Computed values

Q: What does r²SCAN give for O-site S (S_O) in m-O2Zr (charge 0, on the O site with 3 Zr at 2.05 to 2.16 Å)?
A: The q_Bader(O) for one atom 3.9 Å from the defect center is -1.35 e, the q_Bader(O) for one atom 4.0 Å from the defect center is -1.35 e and the q_Bader(O) for one atom 4.3 Å from the defect center is -1.34 e.

Task: estimate the r2SCAN on r2SCAN+rVV10 geometries result for an O atom (in C6H5CoO; bonded to C, and to 2 W of the surface) of reacted CoCp(CO)2 (split into C6H5CoO (on W) and CO (on W)) on bare W(110) slab (coverage 0.88 per nm²) (remark: other products may be lower).
Answer: ground-state Bader charge of O -1.13 e, Q_Bader of O (final state, incl. core-hole charge) -0.75 e and Bader electrons gained by the adsorbate upon core-hole creation (overestimates the charge transfer) 0.80

Task: estimate the r2SCAN on r2SCAN+rVV10 geometries result for a surface O atom (bonded to 3 Hf, and to Si of the adsorbate; 0.9 Å below the adsorbate-free surface's top heavy atom) beside reacted Si2Cl6 (split into Cl5Si2 (on Hf and O) and Cl (on Hf)) on hydroxylated monoclinic HfO2(-111), with 2.3 terminal OH and 2.3 bridging OH per nm² (coverage 0.76 per nm²) (remark: other products may be lower).
Answer: ground-state Bader charge of O -1.49 e and Q_Bader of O (final state, incl. core-hole charge) -0.91 e

Q: What does r²SCAN give for the vacancy–Al complex (V_Zn–Al_Zn) in wurtzite OZn (P63mc) (charge -1, atom: O with 1 Al at 1.73 Å and 2 Zn at 1.93 to 1.94 Å, 1.7 Å from the defect)?
A: The ground-state Bader charge of O is -1.43 e and the Bader charge difference Δq of O (defective minus pristine crystal) is -0.16 e.

Q: What does r²SCAN give for the H–vacancy complex (H_i–V_O) in ordered Hf0.5Zr0.5O2 (Pc) (polar orthorhombic phase, Hf and Zr in alternate (001) planes, charge -1, on the O site with 2 Hf at 2.13 to 2.25 Å and 2 Zr at 2.13 to 2.26 Å)?
A: The q_Bader(O) for one atom 3.6 Å from the defect center is -1.33 e, the q_Bader(O) for one atom 3.7 Å from the defect center is -1.34 e, the q_Bader(Zr) for one atom 3.7 Å from the defect center is 2.66 e and the q_Bader(O) for one atom 4.2 Å from the defect center is -1.33 e.

Q: What does r²SCAN give for an O atom (bonded to 2 Si at 1.70 Å and 1 Ta at 2.72 Å; 2.6 Å into the amorphous SiO2 from the electrode's outer plane) in a stack of amorphous SiO2 layer between (001)-oriented TaN electrodes with an additional 4.0 oxygen atoms per square nanometre (remark: one small model of the interface)?
A: The ground-state Bader charge of O is -1.67 e and the on-site electron population difference, core-hole state minus ground state, in bands within ~1 eV of E_F is 0.00.

Q: What does r²SCAN give for the O–S complex (O_i–S_Ge) in diamond-cubic Ge (Fd-3m) (at the measured lattice, charge 0, atom: O with 2 Ge at 1.77 to 1.81 Å, part of the defect)?
A: The ground-state Bader charge of O is -1.20 e.

Task: estimate the r2SCAN on r2SCAN+rVV10 geometries result for an O atom (in Cl3H2HfO3Ti; bonded to Ti and Hf) of the adsorbed product of the step Hf-O-H* + TiCl4 → Hf-O-TiCl3* + HCl (earlier: HfCl4 binds at O-H and loses Cl as HCl, then H2O replaces the grafted group's Cl with OH, releasing HCl (three times)) on OH-terminated α-cristobalite SiO2(101) bearing 4.9 single Si–OH groups per square nanometer (coverage 0.61 per nm²) (remark: the product may have lower forms).
Answer: ground-state Bader charge of O -1.12 e, Q_Bader of O (final state, incl. core-hole charge) -0.70 e and Bader electrons gained by the adsorbate upon core-hole creation (overestimates the charge transfer) 0.13

Task: estimate the r²SCAN result for one additional O atom incorporated in an amorphous Ta50Si20N30 matrix (in one cell, at the most stable site, with nearby atoms Ta 2.04, Ta 2.12, Ta 2.13, Ta 2.16 Å away) (remark: a learned potential made the glass).
Answer: Bader effective charge of O -1.32 e, approximate volume change per added O atom 7.0 Å^3 and max. displacement u_max of the host atoms (reached by Ta) 0.20 angstrom

Task: estimate the r²SCAN result for a vacancy of Ge next to interstitial H in α-quartz GeO2 (P3121) (charge -1).
Answer: q_Bader(O) for one atom 1.0 Å from the defect center -0.59 e, q_Bader(O) for one atom 1.8 Å from the defect center -1.26 e, q_Bader(O) for one atom 2.1 Å from the defect center -0.61 e, q_Bader(O) for one atom 2.3 Å from the defect center -1.22 e, q_Bader(Ge) for one atom 2.4 Å from the defect center 2.49 e and q_Bader(Ge) averaged over 2 atoms 3.2 Å from the defect center 2.46 e

Task: estimate the r2SCAN on r2SCAN+rVV10 geometries result for a surface O atom (bonded to H and 2 Al; donating an H bond to O; 2.5 Å below the adsorbate-free surface's top heavy atom) beside reacted MeSO3H (split into CH3O3S (on Al) and H (on O)) on amorphous Al2O3 with a surface OH density of 7.2 nm⁻² (coverage 0.90 per nm²) (remark: one small patch, and a learned potential made the glass; the surface is metastable, as it has a lower form; other products may be lower).
Answer: ground-state Bader charge of O -1.57 e and Q_Bader of O (final state, incl. core-hole charge) -0.91 e

Q: What does r²SCAN give for O-site N (N_O) in GaInO4Zn (P2/m) (Ga and Zn ordered in rows, charge -1, on the O site with 2 Ga at 1.90 Å and 2 Zn at 1.99 to 2.34 Å, atom: O with 2 Ga at 1.83 to 2.35 Å and 2 Zn at 1.93 to 2.01 Å, 2.8 Å from the defect)?
A: The ground-state Bader charge of O is -1.32 e and the Bader charge difference Δq of O (defective minus pristine crystal) is -0.02 e.

Task: estimate the r2SCAN on r2SCAN+rVV10 geometries result for an O atom (in C5MoO5; bonded to C; O-C 1.14 Å; one of 2 alike) of the adsorbed product of the step Mo(CO)6 → Mo(CO)5* + CO* on bare Pt(111) slab (coverage 0.94 per nm²) (remark: the program warned about the relaxation's electronic state; the product may have lower forms).
Answer: ground-state Bader charge of O -1.12 e, Q_Bader of O (final state, incl. core-hole charge) -0.72 e, Bader electrons gained by the adsorbate upon core-hole creation (overestimates the charge transfer) 0.85 and range of initial-state O 1s core-level shifts among like atoms (max − min) 0.47 eV

Task: estimate the r²SCAN result for In-site Ge (Ge_In) in bixbyite In2O3 (Ia-3) (charge +1, on the In site with 6 O at 2.18 Å, atom: O with 1 Ge at 1.95 Å and 3 In at 2.20 to 2.29 Å, 2.0 Å from the defect).
Answer: ground-state Bader charge of O -1.29 e and Bader charge difference Δq of O (defective minus pristine crystal) 0.00 e

Q: What does r2SCAN on r2SCAN+rVV10 geometries give for an O atom (bonded to C, and to 2 Mo of the surface; O-C 1.30 Å, O-surface Mo 2.17 to 2.21 Å) of intact adsorbed W(CO)6 on Mo(110) with half a monolayer of O adsorbed at three-fold hollows in a (2×1) pattern (coverage 0.89 per nm²) (remark: at best metastable, as a reacted form is lower)?
A: The ground-state Bader charge of O is -1.17 e, the Q_Bader of O (final state, incl. core-hole charge) is -0.78 e and the Bader electrons gained by the adsorbate upon core-hole creation (overestimates the charge transfer) is 0.86.

Task: estimate the r²SCAN result for Sn-site Au (Au_Sn) in rutile O2Sn (charge +1, atom: O with 1 Au at 2.02 Å and 2 Sn at 2.09 to 2.11 Å, 2.0 Å from the defect).
Answer: ground-state Bader charge of O -1.05 e and Bader charge difference Δq of O (defective minus pristine crystal) 0.24 e

Task: estimate the r2SCAN on r2SCAN+rVV10 geometries result for an O atom (in C5MoO5; bonded to C; O-C 1.13 Å) of reacted Mo(CO)6 (split into C5MoO5 (on Ir and O) and CO (on Ir)) on (2×2)-O_fcc/Ir(111) at θ_O = 0.25 (coverage 0.98 per nm²) (remark: other products may be lower; a charge-transfer final state, so the main line may lie higher).
Answer: Q_Bader of O (final state, incl. core-hole charge) -0.70 e and Bader electrons gained by the adsorbate upon core-hole creation (overestimates the charge transfer) 0.96

Q: What does r2SCAN on r2SCAN+rVV10 geometries give for an O atom (in OH; bonded to H, and to Si of the surface) of reacted HCOOH (split into OH (on Si) and CHO (on Co and Si)) on adsorbate-free (111) surface of CoSi2 with Si/Co/Si as its top three atomic layers (coverage 0.91 per nm²) (remark: other products may be lower)?
A: The ground-state Bader charge of O is -1.43 e, the Q_Bader of O (final state, incl. core-hole charge) is -0.91 e and the Bader electrons gained by the adsorbate upon core-hole creation (overestimates the charge transfer) is 0.39.

Task: estimate the r²SCAN result for an O atom (bonded to 2 Al at 1.74 to 1.79 Å and 1 Ru at 2.11 Å; 2.1 Å into the amorphous Al2O3 from the electrode's outer plane) in a stack of a-Al2O3 between ruthenium (0001) contacts (remark: one small model of the interface; the stack has a lower, rebuilt form).
Answer: ground-state Bader charge of O -1.57 e and on-site electron population difference, core-hole state minus ground state, in bands within ~1 eV of E_F -0.02

Q: What does r²SCAN give for O bound to the Ni vacancy in AlNi (Pm-3m) (O next to 4 Al and 1 Ni)?
A: The net Bader charge of oxygen is -1.71 e and the Bader atomic volume of oxygen is 11.6 Å^3.

Task: estimate the r²SCAN result for O-site F (F_O) in bixbyite O3Sc2 (charge +1).
Answer: q_Bader(O) for one atom 4.0 Å from the defect center -1.37 e, q_Bader(O) averaged over 2 atoms 4.2 Å from the defect center -1.37 e and q_Bader(O) for one atom 4.3 Å from the defect center -1.37 e

Task: estimate the r2SCAN on r2SCAN+rVV10 geometries result for a surface O atom (bonded to H and 2 La, and to Zr of the adsorbate; donating an H bond to O; 0.1 Å above the adsorbate-free surface's top heavy atom) beside the adsorbed product of the step O-H* + ZrCp(NMe2)3 → O-Zr(C5H5)(NMe2)2* + HNMe2 on hydroxylated hexagonal La2O3(0001), with 10.0 OH per nm² (coverage 0.83 per nm²) (remark: one of several forms of this termination; the surface is metastable, as it has a lower form; the product may have lower forms; a little less sure, as it converged slowly).
Answer: Q_Bader of O (final state, incl. core-hole charge) -0.85 e

Q: What does r2SCAN on r2SCAN+rVV10 geometries give for a surface O atom (bonded to 4 Y; 1.9 Å below the surface's top heavy atom; one of 14 alike) of fluorinated bixbyite Y2O3(111), with 9.3 F per nm² (remark: one of several forms of this termination)?
A: The ground-state Bader charge of O is -1.45 e, the Q_Bader of O (final state, incl. core-hole charge) is -0.86 e and the range of initial-state O 1s core-level shifts among like atoms (max − min) is 0.79 eV.

Q: What does r2SCAN on r2SCAN+rVV10 geometries give for an O atom (bonded to C and Hf, and to Si of the surface) of intact adsorbed Hf(OMe)4 on amorphous Si3N4 with 4.3 NH2 and 4.3 NH per nm² (coverage 0.86 per nm²) (remark: one small patch, and a learned potential made the glass; the surface is metastable, as it has a lower form)?
A: The ground-state Bader charge of O is -1.35 e, the Q_Bader of O (final state, incl. core-hole charge) is -0.80 e and the Bader electrons gained by the adsorbate upon core-hole creation (overestimates the charge transfer) is 0.16.

Q: What does r2SCAN on r2SCAN+rVV10 geometries give for an O atom (bonded to C, and to Si of the surface; O-C 1.20 Å, O-surface Si 1.95 Å) of intact adsorbed Cr(CO)6 on adsorbate-free Si(100) with buckled Si-Si dimers in a p(2×2) arrangement (coverage 0.85 per nm²)?
A: The ground-state Bader charge of O is -1.35 e.